First-principles data

DyNi4P2 (space group No. 136) | DFT-r2SCAN | permittivity at 633 nm (ε1) -3.1 | permittivity at 633 nm (ε2) 14
Mg2NiY (space group No. 63) | DFT-r2SCAN | reflectance (450 nm) 69 % | reflectance (550 nm) 64 % | reflectance (633 nm) 61 % | reflectance (650 nm) 60 %
CeZn3 (space group No. 62) | DFT-r2SCAN | net magnetic moment 0.00 μB/atom
AmO10Pa4 (space group No. 166) | DFT-r2SCAN | magnetisation 0.30 T | spin polarisation at Fermi level 34 %
TiRhCuSn (space group F-43m) | DFT-r2SCAN (remark: elastically unstable) | elastic constant (C11) 167 GPa | elastic constant (C12) 172 GPa | elastic constant (C44) 72.8 GPa
Cl6MgNaSb (space group No. 163) | r2SCAN+rVV10 | mean electron effective mass 1.60 m_e
Rb5PuO4 (space group P-1) | r2SCAN+rVV10 | formation energy -1.82 eV/atom
La2MnCu3Ge4 (space group P-4m2) | DFT-r2SCAN | resistivity times mean free path along worst axis 47.2 ×10⁻¹⁶ Ω m² | spin polarisation of current 43 %
La4Hf3O12 (space group P-1) | DFT-r2SCAN | hydrostatic bulk modulus 153 GPa
Li2Sr2Al(PO4)3 (space group P21/c) | DFT-r2SCAN | electrons per atom (filled shells, Al 3p) 0.8 | band centre from the valence band top (filled shells, Al 3p) -5.56 eV | electrons per atom (filled shells, P 3p) 1.1 | band centre from the valence band top (filled shells, P 3p) -4.77 eV | electrons per atom (filled shells, O 2p) 5.1 | band centre from the valence band top (filled shells, O 2p) -2.46 eV
CoO10P2Ti2 (space group No. 14) | r2SCAN+U | mean Bader charge (Co) 1.48 e | mean Bader charge (Ti) 2.42 e | mean Bader charge (P) 3.91 e | mean Bader charge (O) -1.41 e
AlCuPd2 (space group No. 139) | DFT-r2SCAN | permittivity at 633 nm (ε1) -6.8 | permittivity at 633 nm (ε2) 15
Cu4Rb2S9Y4 (space group No. 12) | r2SCAN with spin–orbit coupling | valence spin splitting 0.00 meV | valence spin splitting coefficient α 0.00 eV Å | conduction spin splitting 0.00 meV | conduction spin splitting coefficient α 0.00 eV Å
GeRuSc (space group No. 62) | DFT-r2SCAN | interband ε2 (3 eV) 15 | interband ε2 (5 eV) 9.6
NbMnRuGe (space group F-43m) | DFT-r2SCAN | net magnetic moment 0.00 μB/atom
EuBi2O4I (space group P4/mmm) | DFT-r2SCAN | field gradient Vzz (Bi) -19.3 ×10²¹ V/m² | field gradient's asymmetry (Bi) 0.00 | quadrupole coupling size (Bi) 197 MHz | highest NQR line (Bi) 32.9 MHz | field gradient Vzz (O) 6.69 ×10²¹ V/m² | field gradient's asymmetry (O) 0.76
AgScSe3Sn (space group No. 62) | r2SCAN+rVV10 | electrons per atom (filled shells, Ag 4d) 9.8 | band centre from the valence band top (filled shells, Ag 4d) -4.06 eV | electrons per atom (filled shells, Sc 3d) 1.6 | electrons per atom (filled shells, Sn 5s) 1.7 | band centre from the valence band top (filled shells, Sn 5s) -6.25 eV | electrons per atom (filled shells, Sn 5p) 2.0
Ag4MgSn (space group No. 12) | DFT-r2SCAN (remark: metallic, and in good metals electrons carry most of the heat) | bulk over shear modulus 3.35 | longitudinal sound speed 3.66 km/s | transverse sound speed 1.69 km/s | mean sound speed 1.91 km/s | Debye temperature 214 K | minimum lattice thermal conductivity 0.56 W/(m K)
O4SeZn (space group No. 31) | DFT-r2SCAN | nearest neighbours (Se–O) 1.62 Å | nearest neighbours (Zn–O) 2.03 Å
C8H12Cl6N6O2Sn (space group No. 2) | r2SCAN+rVV10 | distance to the next valence band 0.10 eV
NH4Sn(SO4)F (space group P21/c) | r2SCAN+rVV10 | theoretical band gap 4.46 eV
Al2Rh4ScZn (space group No. 123) | DFT-r2SCAN | field gradient Vzz (Zn) 0.25 ×10²¹ V/m² | field gradient's asymmetry (Zn) 0.00 | quadrupole coupling size (Zn) 0.748 MHz | highest NQR line (Zn) 0.224 MHz
F6MnZn2 (space group No. 146) | DFT-HSE06 | sizes of the largest moments within atomic spheres (Mn) 4.23 μB
Cl2ITi (space group No. 38) | r2SCAN+U+rVV10 | hole mass (along a) 1.2 m_e | hole mass (along b) 13 m_e | hole mass (along c) 23 m_e